Simulation summary

N-covered Ru(10-10) at a coverage of 8.7 N atoms/nm², starting from the clean surface, reaction 1/2 N2(g) → N(surface), surface unit cell of 0.92 nm²
functional: RPBE//r2SCAN+rVV10
remark: r2SCAN+rVV10 missed its lab check; r2SCAN+rVV10's magnetism here may be an artefact
mean ΔE_rxn from zero up to this coverage: -0.16 eV
mean differential reaction energy over the coverage step from 6.5 per nm² to this coverage: 0.04 eV

monoclinic zirconia, Al replacing Zr neighboring Si replacing Zr, charge -1, atom: Al with 6 O at 1.86 to 2.00 Å, part of the defect
functional: PBEsol ΔSCF on r2SCAN geometries
remark: such values missed their lab check, which had only other elements
Al 2p XPS chemical shift vs. Al on the Zr site (q = -1): -0.20 eV

glassy SnO2, reaction Sn-O + CH3OH → Sn-OCH3 + H-O of one molecule with one Sn-O bond, at a typical 2.13 Å bond making Sn–O–Sn angles of 99° and 105°, target Sn bonded to 6 O, leaving O to 3 Sn
functional: PBE0-D3(BJ) on r2SCAN+rVV10 geometries
remark: the same calculation in r2SCAN+rVV10 missed its lab check on reaction energies; a learned potential made the glass; other bonds change too; the search is unsure in glasses with a metal; the molecule falls apart with no barrier; the attacked bond doesn't fully break; includes a lasting rearrangement of the glass
net reaction energy E_rxn (reference: molecule in vacuum and empty glass matrix, negative values favorable): 1.68 eV

amorphous Ga-Zn mixed oxide with a molar Ga-to-Zn ratio of 1:5, Ga atom (bonded to 4 O; to 5 O without the defect; 2.44 Å from the defect) at an O vacancy holding one H (charge +1; as H on metal; the missing O was bonded to 1 Ga and 2 Zn; nearest metals Zn at 1.7 Å, Zn at 1.9 Å, Ga at 2.4 Å, Zn at 2.8 Å and Zn at 2.8 Å)
functional: r²SCAN
remark: not checked against measurements; a learned potential made the glass; without the cell's charged background, about 0.2 eV higher per unit of positive charge; with the core hole its sign may differ
Ga 1s binding energy shift in the initial-state approximation, relative to the Ga mean in the pristine film: 0.55 eV
initial-state Ga 1s core-level binding energy shift relative to the same atom in the defect-free structure: 0.47 eV

surface-hydroxylated α-Al2O3(0001) with bridge-bonded OH at an areal density of 15.3 nm⁻², band of the O-H stretch of hydrogen-bonded OH bonded to Hf (one mode per cell) at the reacting site after the step O-H* + O-Hf(OH)3* → (O)2Hf(OH)2* + H2O (earlier: HfCl4 binds at O-H and loses Cl as HCl, then H2O replaces the grafted group's Cl with OH, releasing HCl (three times)), 1.4 nm² supercell
functional: r2SCAN+rVV10
remark: the product may have lower forms
mean bond distance of the stretching bonds: 0.966 angstrom
Cartesian harmonic force constant k coupling the two atoms along their bond: 47.7 eV/Å²
H···O hydrogen bond distance: 2.16 angstrom

Mn at the Mo(110)/Ru(0001) coincidence interface, in place of molybdenum at 1.2 Å from the interface, solute coverage of one atom per 1.05 nm², 15 surface cells matched to 16, twisted by 24.7°, ruthenium under 3% and 0.9% strain
functional: r²SCAN
remark: not checked against measurements; an idealized interface, with no sites tried inside the Ru
energy change on moving the solute from a substitutional site in bulk Mo to the segregation site: -0.21 eV

freestanding (110)-oriented film of TiO2 in the α-PbO2 structure (Pbcn, 4 cation layers thick), HF adsorbed on both surfaces at 2 per 35 Å² each, indexed to lattice parameters 4.5, 5.5 and 4.9 Å
functional: one-shot HSE06 on r2SCAN+rVV10 orbitals and geometries
remark: this method missed its lab check; sensitive to the arrangement of H; the k-mesh can miss a band edge
bulk-referenced ionization potential (average of the two surfaces): 8.76 eV

hydroxyl-covered wurtzite-type ZnO(0001) bearing 5.6 bridge-bonded OH groups per square nanometer, surface O atom (bonded to H and Zn, and to Al of the adsorbate; donating an H bond to O; 0.5 Å above the adsorbate-free surface's top heavy atom) beside the adsorbed product of the step O-H* + AlMe2(OiPr) → O-AlMe(OiPr)* + CH4, coverage = 0.92/nm2
functional: r2SCAN ΔSCF on r2SCAN+rVV10 geometries
remark: its lab check passed, but had no case like this; the slab has an unscreened polarization field; the product may have lower forms
final-state contribution to the O 1s core-level shift relative to the substrate peak: 1.35 eV

gas-phase ion-pair formation e⁻ + AsMe2(OiPr) → AsMe(OiPr)⁺ + CH3⁻ + e⁻
functional: r2SCAN-D4//ωB97X-D3(BJ)
remark: not checked against measurements
0 K thermochemical limit for the reaction: 9.73 eV

the gas-phase ligand exchange RuCl4 + Al(C2H5)3 → Ru(C2H5)Cl3 + Al(C2H5)2Cl
functional: transition-state theory with Eckart tunneling on ωB97M-V//ωB97X-D3(BJ) (ωB97X-V for some structures)
remark: not checked against measurements; a ground state's spin is unsure; part of the path wasn't followed, so the barrier may be higher; overstated, as the saddle lies below the reactants
log₁₀ reaction probability per collision (100 °C, high-pressure limit): -1.2
log₁₀ reaction probability per collision (200 °C, high-pressure limit): -2.2
log₁₀ reaction probability per collision (300 °C, high-pressure limit): -2.8
log₁₀ reaction probability per collision (400 °C, high-pressure limit): -3.2

amorphous 5:1:6 indium-gallium-zinc oxide, Ga atom (bonded to 5 O at 1.82 to 2.16 Å), pristine structure from quench run 6
functional: LAK on r2SCAN geometries
remark: such values missed their lab check; a learned potential made the glass
⁷¹Ga quadrupole coupling constant (C_Q): 17.1 MHz

bare WC(0001), ending in W, ordered monolayer of the amine C4H11N (R-NH2 → RNH2*, R = butyl), 5.47 molecules per square nanometre, with 2 in the computational cell
functional: r2SCAN+rVV10 on rev-vdW-DF2 geometries
remark: this kind of calculation missed its lab check; such changes were mostly too negative
change in work function after coating (Δφ): -3.23 eV

the gas-phase protolysis Ni(Me-amd)2 + HI → Ni(Me-amd)I + HMe-amd, HMe-amd: N,N'-dimethylacetamidine, Me-amd: N,N'-dimethylacetamidinate
functional: ωB97X-D3(BJ)
length of the reacting Ni–N bond in the first reactant: 1.92 angstrom
Ni–N Mayer bond order in the first reactant (reacting bond): 1.21
Hirshfeld atomic charge on nickel in reactant 1: 0.18 e
internuclear distance of the reacting H–I bond in the second reactant: 1.61 angstrom
Mayer bond index for the H-I bond that reacts in the second reactant: 0.99

gas-phase ligand-exchange reaction SiF4 + BBr3 → SiBrF3 + BBr2F
functional: transition-state theory with Eckart tunneling on PW6B95-D3(BJ)//ωB97X-D3(BJ)
remark: not checked against measurements
log10 k at 100 °C (high-pressure limit, k in cm³ molecule⁻¹ s⁻¹): -30.2
log10 k at 200 °C (high-pressure limit, k in cm³ molecule⁻¹ s⁻¹): -26.9
log10 k at 300 °C (high-pressure limit, k in cm³ molecule⁻¹ s⁻¹): -24.6
log10 k at 400 °C (high-pressure limit, k in cm³ molecule⁻¹ s⁻¹): -23.0

silicon-I, substitutional S neighboring substitutional Se, defect charge +1, point group C3v
functional: RPBE at r2SCAN's lattice
mean bond length d_S–Si from the defect S to its 3 nearest Si atoms (64-atom host supercell, 1×1×1 k-mesh): 2.294 angstrom

pristine Mo(110), surface Mo atom (bonded to H and 10 Mo; level with the adsorbate-free surface's top heavy atom) beside intact adsorbed Hf(OtBu)4, coverage = 0.65/nm2
functional: r2SCAN on r2SCAN+rVV10 geometries
net Bader charge of the molybdenum atom in the ground state: 0.03 e
Bader atomic charge q(Mo) in the core-hole final state, hole charge counted: -0.40 e